Pt2CuAg in R-3m / r2SCAN+rVV10 / volumetric mass density 15.94 g/cm3 / decomposition energy (negative if stable) 2 meV/atom / cohesive energy E_c 5.01 eV atom⁻¹ / DOS(E_F) 0.38 per eV per atom
VB in Pnma, no spin / DFT (r2SCAN) / volumetric mass density 5.70 g/cm3 / cohesive energy E_c 6.34 eV atom⁻¹ / DOS(E_F) 0.239 per eV per atom [experimental value: VB (Cmcm): density = 5.62 g/cm³ (X-ray density)]
rhombohedral CO₂ (carbon dioxide) in R3̄m, No. 166 / r2SCAN+rVV10 / volumetric mass density 1.80 g/cm3 / decomposition energy (negative if stable) 14 meV/atom / cohesive energy E_c 5.84 eV atom⁻¹ [experimental value: CO2 (solid, Pa-3): density = 1.594 g/cm³ (173 K)]
cubic OsCo₂Ta₃N in Fd3̄m, No. 227, treated as non-magnetic / DFT (r2SCAN) / volumetric mass density 15.79 g/cm3 / cohesive energy E_c 7.14 eV atom⁻¹ / DOS(E_F) 0.465 per eV per atom
cubic BaCsHO in F4̄3m, No. 216 / DFT (r2SCAN) / volumetric mass density 4.61 g/cm3 / decomposition energy (negative if stable) 70 meV/atom / cohesive energy E_c 3.41 eV atom⁻¹
β-potassium bismuth sulfide / rev-vdW-DF2 / volumetric mass density 4.81 g/cm3 / decomposition energy (negative if stable) -80 meV/atom
orthorhombic TiS₂ (titanium disulfide) in Pnma, No. 62 / r2SCAN+rVV10 / volumetric mass density 3.22 g/cm3 / decomposition energy (negative if stable) 13 meV/atom / cohesive energy E_c 5.19 eV atom⁻¹ [experimental value: TiS2 (P-3m1): density = 3.22 g/cm³ (approximate), cohesive energy = 4.94 eV per atom (heats of formation)]
trigonal Hf₄Sc₂RbB₁₀O₂ in P3m1, No. 156 / DFT (r2SCAN) / volumetric mass density 8.27 g/cm3 / decomposition energy (negative if stable) 99 meV/atom / cohesive energy E_c 6.72 eV atom⁻¹ / DOS(E_F) 0.17 per eV per atom
LaFe3Si2 in P6/mmm / DFT (r2SCAN) / volumetric mass density 6.48 g/cm3 / decomposition energy (negative if stable) 155 meV/atom / cohesive energy E_c 4.84 eV atom⁻¹ / DOS(E_F) 0.65 per eV per atom
Ba3Lu4O9 in R3 / DFT (r2SCAN) / volumetric mass density 8.07 g/cm3 / decomposition energy (negative if stable) -12 meV/atom / cohesive energy E_c 6.55 eV atom⁻¹
tetragonal Ni₂La₄O₉ in P4₂/nnm, No. 134 / r2SCAN+U / volumetric mass density 7.08 g/cm3 / decomposition energy (negative if stable) 89 meV/atom / DOS(E_F) 0.10 per eV per atom
wolframite-type NiMoO4 in P2/c / DFT (r2SCAN) / volumetric mass density 5.77 g/cm3 / decomposition energy (negative if stable) -69 meV/atom / cohesive energy E_c 5.45 eV atom⁻¹
BeZn5P4 in Pmmn / DFT (r2SCAN) / volumetric mass density 4.40 g/cm3 / decomposition energy (negative if stable) 20 meV/atom / cohesive energy E_c 2.74 eV atom⁻¹
hexagonal AlOs₃Sc₂ in P6₃/mmc, No. 194 / DFT (r2SCAN) / volumetric mass density 11.55 g/cm3 / decomposition energy (negative if stable) 37 meV/atom / cohesive energy E_c 6.49 eV atom⁻¹ / DOS(E_F) 0.87 per eV per atom
hexagonal Mo₃Hf₂N₆ in P6₃/mcm, No. 193 / DFT (r2SCAN) / volumetric mass density 9.88 g/cm3 / cohesive energy E_c 6.36 eV atom⁻¹ / DOS(E_F) 0.433 per eV per atom
orthorhombic SmLiSi in Pnma, No. 62 / vdW-DF-cx / volumetric mass density 5.06 g/cm3 / decomposition energy (negative if stable) 13 meV/atom / DOS(E_F) 0.22 per eV per atom
Ni12Rh2O15 in C2/m / r2SCAN+U / volumetric mass density 6.90 g/cm3 / decomposition energy (negative if stable) 47 meV/atom
Mn3GaB in Pm-3m / DFT (r2SCAN) / volumetric mass density 6.17 g/cm3 / cohesive energy E_c 3.88 eV atom⁻¹ / DOS(E_F) 0.392 per eV per atom
trigonal Rh₂Zr₂N in P3̄m1, No. 164 / DFT (r2SCAN) / volumetric mass density 8.76 g/cm3 / decomposition energy (negative if stable) 350 meV/atom / cohesive energy E_c 6.34 eV atom⁻¹ / DOS(E_F) 0.50 per eV per atom
Mg2OSe in Pmmn / DFT (r2SCAN) / volumetric mass density 3.95 g/cm3 / decomposition energy (negative if stable) 71 meV/atom / cohesive energy E_c 4.35 eV atom⁻¹
orthorhombic ZnCu₂LaSr₂Si₃ in Cmcm, No. 63 / DFT-LDA / volumetric mass density 5.15 g/cm3 / decomposition energy (negative if stable) 46 meV/atom / DOS(E_F) 0.33 per eV per atom
Er8WMo7O24 in P1 / r2SCAN+U / volumetric mass density 8.81 g/cm3 / decomposition energy (negative if stable) 33 meV/atom
cubic Be₂NiCo₃Si₂ in Pn3̄m, No. 224 / DFT (r2SCAN) / volumetric mass density 6.72 g/cm3 / decomposition energy (negative if stable) 11 meV/atom / cohesive energy E_c 4.96 eV atom⁻¹ / DOS(E_F) 0.26 per eV per atom
cubic Be₂Mo in Fd3̄m, No. 227 / DFT (PBEsol) / volumetric mass density 6.18 g/cm3 / decomposition energy (negative if stable) -102 meV/atom / DOS(E_F) 0.18 per eV per atom [experimental value: Be2Mo (P63/mmc): density = 6.058 g/cm³ (X-ray density)]
cubic HgNaKTe in F4̄3m, No. 216 / r2SCAN+rVV10 / volumetric mass density 5.27 g/cm3 / decomposition energy (negative if stable) 98 meV/atom / cohesive energy E_c 2.13 eV atom⁻¹
tetragonal Cu₄CaP₂ in P4₂/mnm, No. 136 / DFT (r2SCAN) / volumetric mass density 5.96 g/cm3 / decomposition energy (negative if stable) -24 meV/atom / cohesive energy E_c 4.00 eV atom⁻¹ / DOS(E_F) 0.17 per eV per atom
tetragonal AlZnCuPt₄Li in P4/mmm, No. 123 / DFT (PBEsol) / volumetric mass density 14.47 g/cm3 / decomposition energy (negative if stable) 22 meV/atom / DOS(E_F) 0.28 per eV per atom
tetragonal PdSe (palladium(II) selenide) in P4₂/mmc, No. 131 / hybrid DFT (HSE06) / volumetric mass density 7.03 g/cm3 / decomposition energy (negative if stable) 13 meV/atom [experimental value: PdSe (P42/m): density = 7.8 g/cm³]
trigonal Ag₄Pt₅B in P31m, No. 157 / DFT (r2SCAN) / volumetric mass density 15.45 g/cm3 / decomposition energy (negative if stable) 47 meV/atom / cohesive energy E_c 4.72 eV atom⁻¹ / DOS(E_F) 0.33 per eV per atom
orthorhombic SnBeF₄ in Pnma, No. 62 / r2SCAN+rVV10 / volumetric mass density 4.14 g/cm3 / decomposition energy (negative if stable) 6 meV/atom / cohesive energy E_c 4.80 eV atom⁻¹
orthorhombic SnLa in Cmcm, No. 63 / DFT (r2SCAN) / volumetric mass density 6.62 g/cm3 / cohesive energy E_c 4.52 eV atom⁻¹ / DOS(E_F) 0.724 per eV per atom
tetragonal Cu₂As in P4/nmm, No. 129 / DFT (r2SCAN) / volumetric mass density 8.02 g/cm3 / decomposition energy (negative if stable) 10 meV/atom / cohesive energy E_c 3.54 eV atom⁻¹ / DOS(E_F) 0.32 per eV per atom